Computed values

ordered Cd₀.₂₅Zn₀.₇₅S₀.₇₅Te₀.₂₅ [Cm, No. 8], neutral Zn vacancy (site 1 of 3), 32-atom cell, from the pure elements by PET-MAD-S 1.6 (machine-learned potential) → energy of formation 2.8 eV
Sr5Se4Te [I4/m], (001) surface, 12.6 Å film by r²SCAN → ionization energy 4.7 eV
Ni₃Ag₃Sn₂ [Pmm2, No. 25], neutral Sn vacancy (site 2 of 2), 32-atom cell, from the pure elements by HSE06 (remark: doubtful: it includes the strain energy of another functional's geometry) → energy of formation 1.9 eV
Sn₂GeSe₃ [P3m1, No. 156] by PBEsol → cell parameter a 4.108 Å, lattice parameter c 10.14 Å
WMn₂Si(110) slab [Fm3̄m, No. 225], 4.1 Å film by r²SCAN (remark: doubtful) → workfunction 4.9 eV
Ta₂CrSe₄Te₂ [P3m1, No. 156], Cl on the Se site (site 4 of 4), 25% Cl by SCAN+rVV10 (remark: not the ground state; doubtful) → density of electronic states g(E) within roughly 0.4 eV on either side of the Fermi level 0.426 states/eV per atom
MnBiO4 [Cmmm], Mg substituting for Mn, 1 in 4 by r²SCAN → ΔE_sub -1.0 eV
CaPd2Sn [Pmmn] by HSE06 → density of electronic states g(E) within roughly 0.2 eV on either side of the Fermi level 0.326 states/eV per atom
Hf₂Zr₂SnSe₁₀ [P3̄m1, No. 164], neutral Se vacancy (site 3 of 5), 45-atom cell by r²SCAN+D3(BJ) → average outward breathing displacement of the defect's nearest neighbours 0.331 Å, largest displacement of a host atom 0.353 Å
EuI₂ [Pbca, No. 61], neutral I vacancy (3-fold site), 24-atom cell by HSE06 → calculated electronic gap between occupied and empty levels 0.837 eV, total spin magnetic moment of the cell 57 Bohr magnetons, largest single-site spin moment (m_max) 7.049 Bohr magnetons
HfTa4VC4 [P2/m], neutral C vacancy (next to 2 Hf, 3 Ta and 1 V), 30-atom cell by PBEsol (remark: doubtful: it relaxed to a cell whose proportions differ from the given one's by over 8%) → density of electronic states g(E) within roughly 0.4 eV on either side of the Fermi level 0.398 states/eV per atom
TiAl₂ [I4₁/amd, No. 141], Zr on the Ti site, 1 in 8 by r²SCAN+SOC (remark: doubtful: it includes the strain energy of another functional's geometry) → ΔE_sub -0.1 eV
Ti₄CoNiAl₅ [Pm, No. 6] by r²SCAN → E_form -0.4 eV atom⁻¹
IrCo₅Al₂ [Amm2, No. 38], neutral Co vacancy (site 2 of 3), 32-atom cell by r²SCAN (remark: doubtful: a reported test of magnetic order or of stability may not show what is said of it) → density of electronic states g(E) within roughly 0.4 eV on either side of the Fermi level 0.663 states/eV per atom, spin polarization P close to the Fermi level -54.16 %, total spin magnetic moment of the cell 32.69 Bohr magnetons, largest single-site spin moment (m_max) 2.137 Bohr magnetons
KCN(010) slab [Cc, No. 9], 6.5 Å film by r²SCAN → E_vac − E_CBM 0.6 eV
NaAgGa₂Se₄ [I4̄, No. 82] by HSE06 → calculated band gap 2.1 eV